DFT results

Pb₄S₃Se₃Te₂ in P3m1; r2SCAN; electronic DOS in a window of about ±0.4 eV centered on the Fermi energy 0.470 states/eV per atom
Al2B5N6P in R3m, -1.5% biaxial strain in the (0001) plane; TM; electronic DOS in a window of about ±0.4 eV centered on the Fermi energy 0.045 states/eV per atom
Y₁₀PN in P2/m, ε_biax = +3% in the (001) plane, all other strains zero; r2SCAN; electronic DOS in a window of about ±0.4 eV centered on the Fermi energy 1.286 states/eV per atom; strain-induced change in total energy 20.24 meV/atom; average in-plane stress (tensile positive) 3.362 GPa
Ir₆Zn₃Al₂Ga in Immm, shear strain of +2.4% between the [001] and [010] directions; PBEsol; electronic DOS in a window of about ±0.4 eV centered on the Fermi energy 0.314 states/eV per atom; strain-induced change in total energy 3.238 meV/atom; shear stress 3.217 GPa
MnPb₂ in I4/mcm; N12 (remark: not the ground state); electronic DOS in a window of about ±0.4 eV centered on the Fermi energy 0.778 states/eV per atom; spin polarisation near the Fermi level -21.52 %; Γ-point frequency of the computational cell's topmost phonon branch 167.3 cm^-1; largest single-site spin moment (m_max) 2.869 μB
AuAg₂Zn in C2/m; PBEsol+D3(BJ); electronic DOS in a window of about ±0.4 eV centered on the Fermi energy 0.290 states/eV per atom
MgCdZr₂Zn₂ in Imma; HSE06; electronic DOS in a window of about ±0.4 eV centered on the Fermi energy 0.438 states/eV per atom; MgZrZn–CdZrZn mixing energy (P4/nmm endmembers as reference) -21.17 meV/atom
Ti₂CuHg in P4/mmm; HSE06 (remark: doubtful: the cells may be in different spin or electronic states, so their differences needn't come from the stated change); electronic DOS in a window of about ±0.4 eV centered on the Fermi energy 0.841 states/eV per atom; TiHg–TiCu mixing energy (P4/mmm endmembers as reference) 61.76 meV/atom